DFT results

* Al$_{0.72}$La$_{0.28}$O$_x$ glass: r2SCAN+rVV10 (remark: a learned potential made the glass; this method failed its lab check; its conductivities tend to be low) vibrational thermal conductivity at 100 K in the Allen–Feldman model 0.418 W m-1 K-1, vibrational thermal conductivity at 150 K in the Allen–Feldman model 0.621 W m-1 K-1, vibrational thermal conductivity at 200 K in the Allen–Feldman model 0.773 W m-1 K-1, vibrational thermal conductivity at 250 K in the Allen–Feldman model 0.885 W m-1 K-1, vibrational thermal conductivity at 400 K in the Allen–Feldman model 1.07 W m-1 K-1, vibrational thermal conductivity at 500 K in the Allen–Feldman model 1.13 W m-1 K-1
* Si$_{0.5}$B$_{0.25}$Na$_{0.25}$O$_{1.5}$ glass: r2SCAN+rVV10 (remark: a learned potential made the glass; the cells have voids; this method failed its lab check; its conductivities tend to be low) vibrational thermal conductivity at 100 K in the Allen–Feldman model 0.367 W m-1 K-1, vibrational thermal conductivity at 150 K in the Allen–Feldman model 0.488 W m-1 K-1, vibrational thermal conductivity at 200 K in the Allen–Feldman model 0.572 W m-1 K-1, vibrational thermal conductivity at 250 K in the Allen–Feldman model 0.632 W m-1 K-1, vibrational thermal conductivity at 400 K in the Allen–Feldman model 0.743 W m-1 K-1, vibrational thermal conductivity at 500 K in the Allen–Feldman model 0.784 W m-1 K-1
* Hf$_{0.59}$Ta$_{0.22}$Al$_{0.19}$O$_{2.02}$ glass: r2SCAN+rVV10 (remark: a learned potential made the glass; this method failed its lab check; its conductivities tend to be low) vibrational thermal conductivity at 100 K in the Allen–Feldman model 0.378 W m-1 K-1, vibrational thermal conductivity at 150 K in the Allen–Feldman model 0.532 W m-1 K-1, vibrational thermal conductivity at 200 K in the Allen–Feldman model 0.654 W m-1 K-1, vibrational thermal conductivity at 250 K in the Allen–Feldman model 0.746 W m-1 K-1, vibrational thermal conductivity at 400 K in the Allen–Feldman model 0.901 W m-1 K-1, vibrational thermal conductivity at 500 K in the Allen–Feldman model 0.950 W m-1 K-1
* amorphous Ge11As11Te16Se62: r2SCAN+rVV10 (remark: a learned potential made the glass; this method failed its lab check; its conductivities tend to be low) vibrational thermal conductivity at 100 K in the Allen–Feldman model 0.126 W m-1 K-1, vibrational thermal conductivity at 150 K in the Allen–Feldman model 0.132 W m-1 K-1, vibrational thermal conductivity at 200 K in the Allen–Feldman model 0.134 W m-1 K-1, vibrational thermal conductivity at 250 K in the Allen–Feldman model 0.136 W m-1 K-1, vibrational thermal conductivity at 400 K in the Allen–Feldman model 0.137 W m-1 K-1, vibrational thermal conductivity at 500 K in the Allen–Feldman model 0.138 W m-1 K-1
* amorphous Hf78La14Si8 oxide: r2SCAN+rVV10 (remark: a learned potential made the glass; this method failed its lab check; its conductivities tend to be low) vibrational thermal conductivity at 100 K in the Allen–Feldman model 0.394 W m-1 K-1, vibrational thermal conductivity at 150 K in the Allen–Feldman model 0.533 W m-1 K-1, vibrational thermal conductivity at 200 K in the Allen–Feldman model 0.638 W m-1 K-1, vibrational thermal conductivity at 250 K in the Allen–Feldman model 0.714 W m-1 K-1, vibrational thermal conductivity at 400 K in the Allen–Feldman model 0.836 W m-1 K-1, vibrational thermal conductivity at 500 K in the Allen–Feldman model 0.874 W m-1 K-1
* Si$_{0.5}$Al$_{0.21}$La$_{0.17}$Sr$_{0.12}$O$_{1.69}$ glass: r2SCAN+rVV10 (remark: a learned potential made the glass; this method failed its lab check; its conductivities tend to be low) vibrational thermal conductivity at 600 K in the Allen–Feldman model 0.865 W m-1 K-1
* Nb$_{0.27}$Te$_{0.73}$O$_{2.13}$ glass: r2SCAN+rVV10 (remark: a learned potential made the glass; this method failed its lab check; its conductivities tend to be low) vibrational thermal conductivity at 100 K in the Allen–Feldman model 0.321 W m-1 K-1, vibrational thermal conductivity at 150 K in the Allen–Feldman model 0.420 W m-1 K-1, vibrational thermal conductivity at 200 K in the Allen–Feldman model 0.490 W m-1 K-1, vibrational thermal conductivity at 250 K in the Allen–Feldman model 0.541 W m-1 K-1, vibrational thermal conductivity at 400 K in the Allen–Feldman model 0.626 W m-1 K-1, vibrational thermal conductivity at 500 K in the Allen–Feldman model 0.654 W m-1 K-1
* amorphous C44Si36H20 at 2.317 g/cm³: r2SCAN+rVV10 (remark: a learned potential made the glass; this method failed its lab check; its conductivities tend to be low) vibrational thermal conductivity at 600 K in the Allen–Feldman model 1.18 W m-1 K-1
* antimony-tellurium-selenium glass (60 at.% Sb, 10 at.% Te and 30 at.% Se): r2SCAN+rVV10 (remark: a learned potential made the glass; this method failed its lab check; its conductivities tend to be low) vibrational thermal conductivity at 100 K in the Allen–Feldman model 0.167 W m-1 K-1, vibrational thermal conductivity at 150 K in the Allen–Feldman model 0.175 W m-1 K-1, vibrational thermal conductivity at 200 K in the Allen–Feldman model 0.178 W m-1 K-1, vibrational thermal conductivity at 250 K in the Allen–Feldman model 0.179 W m-1 K-1, vibrational thermal conductivity at 400 K in the Allen–Feldman model 0.181 W m-1 K-1, vibrational thermal conductivity at 500 K in the Allen–Feldman model 0.181 W m-1 K-1
* zinc indium tin oxide glass (In/(Zn+In+Sn) = 0.18, Sn/(Zn+In+Sn) = 0.18): r2SCAN+rVV10 (remark: a learned potential made the glass; this method failed its lab check; its conductivities tend to be low) vibrational thermal conductivity at 600 K in the Allen–Feldman model 0.887 W m-1 K-1
* Se$_{0.5}$Sb$_{0.31}$As$_{0.19}$ glass: r2SCAN+rVV10 (remark: a learned potential made the glass; this method failed its lab check; its conductivities tend to be low) vibrational thermal conductivity at 600 K in the Allen–Feldman model 0.161 W m-1 K-1
* Ti$_{0.44}$Si$_{0.33}$Ta$_{0.23}$O$_{2.12}$ glass: r2SCAN+rVV10 (remark: a learned potential made the glass; this method failed its lab check; its conductivities tend to be low) vibrational thermal conductivity at 100 K in the Allen–Feldman model 0.384 W m-1 K-1, vibrational thermal conductivity at 150 K in the Allen–Feldman model 0.530 W m-1 K-1, vibrational thermal conductivity at 200 K in the Allen–Feldman model 0.635 W m-1 K-1, vibrational thermal conductivity at 250 K in the Allen–Feldman model 0.714 W m-1 K-1, vibrational thermal conductivity at 400 K in the Allen–Feldman model 0.857 W m-1 K-1, vibrational thermal conductivity at 500 K in the Allen–Feldman model 0.908 W m-1 K-1
* Ge$_{0.42}$Se$_{0.3}$S$_{0.28}$ glass: r2SCAN+rVV10 (remark: a learned potential made the glass; this method failed its lab check; its conductivities tend to be low) vibrational thermal conductivity at 600 K in the Allen–Feldman model 0.205 W m-1 K-1
* Te$_{0.64}$As$_{0.21}$Si$_{0.15}$ glass: r2SCAN+rVV10 (remark: a learned potential made the glass; this method failed its lab check; its conductivities tend to be low) vibrational thermal conductivity at 100 K in the Allen–Feldman model 0.108 W m-1 K-1, vibrational thermal conductivity at 150 K in the Allen–Feldman model 0.112 W m-1 K-1, vibrational thermal conductivity at 200 K in the Allen–Feldman model 0.113 W m-1 K-1, vibrational thermal conductivity at 250 K in the Allen–Feldman model 0.114 W m-1 K-1, vibrational thermal conductivity at 400 K in the Allen–Feldman model 0.115 W m-1 K-1, vibrational thermal conductivity at 500 K in the Allen–Feldman model 0.115 W m-1 K-1
* silicon-boron-carbon-nitrogen glass (48 at.% Si, 17 at.% B, 24 at.% C and 11 at.% N, density 2.307 g/cm³): r2SCAN+rVV10 (remark: a learned potential made the glass; this method failed its lab check; its conductivities tend to be low) vibrational thermal conductivity at 600 K in the Allen–Feldman model 0.989 W m-1 K-1
* amorphous Hf70Al25Si5 oxynitride with 50% N: r2SCAN+rVV10 (remark: a learned potential made the glass; this method failed its lab check; its conductivities tend to be low) vibrational thermal conductivity at 600 K in the Allen–Feldman model 0.920 W m-1 K-1
* amorphous Hf74Ta18Ge8 oxide: r2SCAN+rVV10 (remark: a learned potential made the glass; this method failed its lab check; its conductivities tend to be low) vibrational thermal conductivity at 100 K in the Allen–Feldman model 0.391 W m-1 K-1, vibrational thermal conductivity at 150 K in the Allen–Feldman model 0.535 W m-1 K-1, vibrational thermal conductivity at 200 K in the Allen–Feldman model 0.645 W m-1 K-1, vibrational thermal conductivity at 250 K in the Allen–Feldman model 0.727 W m-1 K-1, vibrational thermal conductivity at 400 K in the Allen–Feldman model 0.863 W m-1 K-1, vibrational thermal conductivity at 500 K in the Allen–Feldman model 0.907 W m-1 K-1
* silicon strontium oxynitride glass (Si$_{0.91}$Sr$_{0.09}$O$_{0.472}$N$_{0.959}$): r2SCAN+rVV10 (remark: a learned potential made the glass; this method failed its lab check; its conductivities tend to be low) vibrational thermal conductivity at 600 K in the Allen–Feldman model 1.36 W m-1 K-1
* amorphous Ti92La8 oxide: r2SCAN+rVV10 (remark: a learned potential made the glass; this method failed its lab check; its conductivities tend to be low) vibrational thermal conductivity at 100 K in the Allen–Feldman model 0.511 W m-1 K-1, vibrational thermal conductivity at 150 K in the Allen–Feldman model 0.751 W m-1 K-1, vibrational thermal conductivity at 200 K in the Allen–Feldman model 0.926 W m-1 K-1, vibrational thermal conductivity at 250 K in the Allen–Feldman model 1.05 W m-1 K-1, vibrational thermal conductivity at 400 K in the Allen–Feldman model 1.25 W m-1 K-1, vibrational thermal conductivity at 500 K in the Allen–Feldman model 1.32 W m-1 K-1
* amorphous Sb34In11Te55: r2SCAN+rVV10 (remark: a learned potential made the glass; this method failed its lab check; its conductivities tend to be low) vibrational thermal conductivity at 100 K in the Allen–Feldman model 0.149 W m-1 K-1, vibrational thermal conductivity at 150 K in the Allen–Feldman model 0.155 W m-1 K-1, vibrational thermal conductivity at 200 K in the Allen–Feldman model 0.157 W m-1 K-1, vibrational thermal conductivity at 250 K in the Allen–Feldman model 0.158 W m-1 K-1, vibrational thermal conductivity at 400 K in the Allen–Feldman model 0.160 W m-1 K-1, vibrational thermal conductivity at 500 K in the Allen–Feldman model 0.160 W m-1 K-1
* hafnium-titanium-oxygen glass (16.7 at.% Hf, 16.7 at.% Ti and 66.7 at.% O): r2SCAN+rVV10 (remark: a learned potential made the glass; this method failed its lab check; its conductivities tend to be low) vibrational thermal conductivity at 100 K in the Allen–Feldman model 0.390 W m-1 K-1, vibrational thermal conductivity at 150 K in the Allen–Feldman model 0.575 W m-1 K-1, vibrational thermal conductivity at 200 K in the Allen–Feldman model 0.720 W m-1 K-1, vibrational thermal conductivity at 250 K in the Allen–Feldman model 0.827 W m-1 K-1, vibrational thermal conductivity at 400 K in the Allen–Feldman model 1.00 W m-1 K-1, vibrational thermal conductivity at 500 K in the Allen–Feldman model 1.06 W m-1 K-1
* Hf$_{0.48}$Si$_{0.35}$Al$_{0.17}$O$_{1.92}$ glass: r2SCAN+rVV10 (remark: a learned potential made the glass; this method failed its lab check; its conductivities tend to be low) vibrational thermal conductivity at 600 K in the Allen–Feldman model 0.846 W m-1 K-1
* silicon aluminum oxynitride glass (Si$_{0.93}$Al$_{0.07}$O$_{0.094}$N$_{1.247}$): r2SCAN+rVV10 (remark: a learned potential made the glass; this method failed its lab check; its conductivities tend to be low) vibrational thermal conductivity at 100 K in the Allen–Feldman model 0.506 W m-1 K-1, vibrational thermal conductivity at 150 K in the Allen–Feldman model 0.837 W m-1 K-1, vibrational thermal conductivity at 200 K in the Allen–Feldman model 1.10 W m-1 K-1, vibrational thermal conductivity at 250 K in the Allen–Feldman model 1.30 W m-1 K-1, vibrational thermal conductivity at 400 K in the Allen–Feldman model 1.65 W m-1 K-1, vibrational thermal conductivity at 500 K in the Allen–Feldman model 1.77 W m-1 K-1
* Ta$_{0.59}$Lu$_{0.22}$Si$_{0.19}$O$_{2.19}$ glass: r2SCAN+rVV10 (remark: a learned potential made the glass; this method failed its lab check; its conductivities tend to be low) vibrational thermal conductivity at 100 K in the Allen–Feldman model 0.329 W m-1 K-1, vibrational thermal conductivity at 150 K in the Allen–Feldman model 0.435 W m-1 K-1, vibrational thermal conductivity at 200 K in the Allen–Feldman model 0.513 W m-1 K-1, vibrational thermal conductivity at 250 K in the Allen–Feldman model 0.571 W m-1 K-1, vibrational thermal conductivity at 400 K in the Allen–Feldman model 0.674 W m-1 K-1, vibrational thermal conductivity at 500 K in the Allen–Feldman model 0.710 W m-1 K-1
* In$_{0.82}$Zn$_{0.12}$W$_{0.06}$O$_x$ glass: r2SCAN+rVV10 (remark: a learned potential made the glass; this method failed its lab check; its conductivities tend to be low) vibrational thermal conductivity at 100 K in the Allen–Feldman model 0.432 W m-1 K-1, vibrational thermal conductivity at 150 K in the Allen–Feldman model 0.562 W m-1 K-1, vibrational thermal conductivity at 200 K in the Allen–Feldman model 0.650 W m-1 K-1, vibrational thermal conductivity at 250 K in the Allen–Feldman model 0.711 W m-1 K-1, vibrational thermal conductivity at 400 K in the Allen–Feldman model 0.802 W m-1 K-1, vibrational thermal conductivity at 500 K in the Allen–Feldman model 0.829 W m-1 K-1
* C$_3$H$_2$ glass (density 1.812 g/cm³): r2SCAN+rVV10 (remark: a learned potential made the glass; this method failed its lab check; its conductivities tend to be low) vibrational thermal conductivity at 600 K in the Allen–Feldman model 1.40 W m-1 K-1
* Si$_{0.79}$P$_{0.21}$O$_x$ glass: r2SCAN+rVV10 (remark: a learned potential made the glass; this method failed its lab check; its conductivities tend to be low) vibrational thermal conductivity at 100 K in the Allen–Feldman model 0.459 W m-1 K-1, vibrational thermal conductivity at 150 K in the Allen–Feldman model 0.638 W m-1 K-1, vibrational thermal conductivity at 200 K in the Allen–Feldman model 0.762 W m-1 K-1, vibrational thermal conductivity at 250 K in the Allen–Feldman model 0.852 W m-1 K-1, vibrational thermal conductivity at 400 K in the Allen–Feldman model 1.01 W m-1 K-1, vibrational thermal conductivity at 500 K in the Allen–Feldman model 1.07 W m-1 K-1
* SiBH glass (atomic ratio Si:B:H = 67:21:12, density 2.285 g/cm³): r2SCAN+rVV10 (remark: a learned potential made the glass; this method failed its lab check; its conductivities tend to be low) vibrational thermal conductivity at 600 K in the Allen–Feldman model 0.736 W m-1 K-1
* ZrGeTeO$_x$ glass (Zr:Ge:Te = 77:5:18): r2SCAN+rVV10 (remark: a learned potential made the glass; this method failed its lab check; its conductivities tend to be low) vibrational thermal conductivity at 100 K in the Allen–Feldman model 0.421 W m-1 K-1, vibrational thermal conductivity at 150 K in the Allen–Feldman model 0.589 W m-1 K-1, vibrational thermal conductivity at 200 K in the Allen–Feldman model 0.709 W m-1 K-1, vibrational thermal conductivity at 250 K in the Allen–Feldman model 0.793 W m-1 K-1, vibrational thermal conductivity at 400 K in the Allen–Feldman model 0.928 W m-1 K-1, vibrational thermal conductivity at 500 K in the Allen–Feldman model 0.969 W m-1 K-1
* Hf$_{0.5}$Mg$_{0.28}$Zr$_{0.22}$O$_{1.72}$ glass: r2SCAN+rVV10 (remark: a learned potential made the glass; this method failed its lab check; its conductivities tend to be low) vibrational thermal conductivity at 600 K in the Allen–Feldman model 1.04 W m-1 K-1
* TiHfO$_x$ glass (Ti:Hf = 88:12): r2SCAN+rVV10 (remark: a learned potential made the glass; this method failed its lab check; its conductivities tend to be low) vibrational thermal conductivity at 600 K in the Allen–Feldman model 1.34 W m-1 K-1
* B$_{0.55}$C$_{0.45}$ glass (density 1.719 g/cm³): r2SCAN+rVV10 (remark: a learned potential made the glass; this method failed its lab check; its conductivities tend to be low) vibrational thermal conductivity at 600 K in the Allen–Feldman model 1.82 W m-1 K-1